Simulation summary

pyrochlore Lu₂V₂O₇ (Fd-3m) / r2SCAN+U / mean V spin moment together with the spin it induces in its surroundings 1 μ_B
La₅AuGe₂ (I4/mcm) / r2SCAN / mean Bader basin volume V_Bader of La 25.8 Å3 / mean Bader basin volume V_Bader of Au 36.2 Å3 / mean Bader basin volume V_Bader of Ge 31.8 Å3